α-cristobalite SiO$_2$(101) surface with 4.9 single silanol groups per nm², surface O atom (bonded to Si, and to Ru of the adsorbate; accepting an H bond from O; 0.5 Å below the adsorbate-free surface's top heavy atom) beside the adsorbed product of the step O-Ru(C5H5)* + O3 → O-Ru(C5H5O3)* (earlier: RuCp2 binds at O-H and loses Cp as CpH), θ = 0.61 nm⁻² by r2SCAN on r2SCAN+rVV10 geometries (remark: the product may have lower forms) => O Bader charge (ground state) -1.43 e, O Bader charge (core-hole state, incl. hole charge) -0.84 e
monoclinic HfO2 (space group P21/c), Mg on Hf's site next to Zr on Hf's site, charge -2, atom: O with 1 Zr at 1.99 Å, 1 Hf at 2.07 Å and 1 Mg at 2.07 Å, 2.0 Å from the defect by DFT-r2SCAN => net Bader charge on O in the ground state -1.32 e, Δq$_{Bader}$(O) relative to the pristine bulk -0.03 e
monoclinic ZrO$_2$ (space group No. 14), Se substituting for O, defect charge +2, O site with CN = 3, host d(O–Zr) = 2.05–2.16 Å by DFT-r2SCAN => O QTAIM charge (single atom, 2.7 Å from the defect centre, higher-valued of 2 site types there) -1.31 e, average Bader charge of 2 O atoms 2.8 Å from the defect center -1.33 e, Bader charge of one O atom 2.9 Å from the defect center -1.35 e, Bader charge of one Zr atom 3.2 Å from the defect center 2.62 e, average Bader charge of 2 O atoms 3.3 Å from the defect center -1.33 e, Bader charge of one O atom 3.5 Å from the defect center -1.29 e
hafnium zirconium oxide (HfZrO$_4$) (space group No. 7), pair made of N substituting for O and Sr substituting for Hf, polar orthorhombic, layer-by-layer Hf/Zr ordering on (001), defect charge +1, O site (nearest neighbors: 2 Hf at 2.04–2.13 Å, 1 Zr at 2.17 Å) by DFT-r2SCAN => Bader charge of one O atom 3.0 Å from the defect center -1.33 e, Bader charge of one Hf atom 3.0 Å from the defect center 2.60 e, average Bader charge of 2 O atoms 3.2 Å from the defect center -1.35 e, average Bader charge of 3 O atoms 3.4 Å from the defect center -1.33 e, Bader charge of one Hf atom 3.4 Å from the defect center 2.63 e, Bader charge of one O atom 3.6 Å from the defect center -1.33 e
hydroxylated β-Ga2O3(010), with 5.8 terminal OH and 5.8 bridging OH per nm², surface O atom (bonded to 2 Ga, and to Ga of the adsorbate; 1.7 Å below the adsorbate-free surface's top heavy atom; one of 2 alike) beside the adsorbed product of the step O-H* + O-GaEt2* → (O)2GaEt* + C2H6 (earlier: GaEt3 binds at O-H and loses Et as C2H6), coverage 0.73 per nm² by r2SCAN on r2SCAN+rVV10 geometries (remark: the product may have lower forms) => O Bader charge (ground state) -1.28 e, O Bader charge (core-hole state, incl. hole charge) -0.78 e